Simulation summary

With LDA, we obtain for tetragonal ordered Zr₀.₅Ti₀.₅O₂ (space group I4̄m2) a lattice constant a of 3.861 Å, a lattice constant c of 10.07 Å, a density of 4.492 g/cm³, a mean distance to the nearest neighbour of 1.965 Å and a mean distance from Zr to its 6 nearest neighbours of 2.061 Å. As measured, Zr0.5Ti0.5O2 (orthorhombic, Pbcn) has a density of 5.06 g/cm³.
Calculations on Ga-site Ge (Ge_Ga) in tetragonal GaInAg₂Te₄ (space group I4̄) (site fraction 1/4) with HSEsol (remark: doubtful) yield a net spin moment of the cell of 1 μB.
Calculations on Co6Ni2SiGe3 (space group Pm) with SCAN (remark: doubtful: it includes the strain energy of another functional's geometry) yield a formation energy of -0.2 eV/atom.
Calculations on rhombohedral AgLi₂Ge (space group R3̄m) with rev-vdW-DF2 yield a density of states within about 0.4 eV of the Fermi level of 0.184 states/eV per atom.
Calculations on a neutral W vacancy in NbWSSe3 (space group P3m1) (24-atom cell) with PBE+D3(BJ) yield a density of states within about 0.4 eV of the Fermi level of 0.690 states/eV per atom.
With r²SCAN+D3(BJ), we obtain for a nanosheet of tetragonal SnCuO₂ (space group P4mm) (3-layer stack) a mean distance to the nearest neighbour of 2.002 Å, a height between the outermost atoms of 10.52 Å and a mean spacing of the layers of 4.499 Å.
Calculations on CrB-type nickel monoboride with r²SCAN yield a density of states within about 0.2 eV of the Fermi level of 0.262 states/eV per atom and a mean Fermi velocity of 5.219 10⁵ m/s.
With MACE-MPA-0 (machine-learned potential), we obtain for orthorhombic WNbSi₄ (space group Cmmm) a bulk modulus of 248 GPa.
With TPSS, we obtain for Bi-site Sn (Sn_Bi) in a sheet of BiLaO₂I₂ (site fraction 1/4) (remark: doubtful) a work function of 6.3 eV.
Calculations on a nanosheet of orthorhombic MoWS₃Te (space group Pmn2₁) (1-layer) with PBE+D3(BJ) (remark: doubtful) yield an ionization energy of 5.9 eV.
With LDA, we obtain for the (1 0 0) face of FeB-type hafnium monosilicide (space group Pnma) (film thickness 10.3 Å) a density of states within about 0.2 eV of the Fermi level of 0.463 states/eV per atom.
With PBE0, we obtain for the (112̄0) face of rhombohedral In₂CS (space group R3m) (film thickness 9.6 Å) a computed band gap of 1.5 eV.
With rev-vdW-DF2, we obtain for Te-site As (As_Te) (6-fold site) in rhombohedral SnSb₂Te₄ (space group R3̄m) (site fraction 1/16) a computed gap between filled and empty levels of 0.000 eV.
With r²SCAN, we obtain for the (010) surface of K4HfCS6 (space group Imm2) (17.0 Å film) an electron affinity of 2.8 eV.
Calculations on marcasite iron ditelluride (space group Pnnm) with GGA-PBEsol yield a density of states within about 0.2 eV of the Fermi level of 0.126 states/eV per atom.
With GGA-PBEsol, we obtain for N-site C (C_N) in a sheet of boron nitride (11.1% C doping) a net spin moment of the cell of 1 μB and a largest spin moment on one atom of 0.455 μB.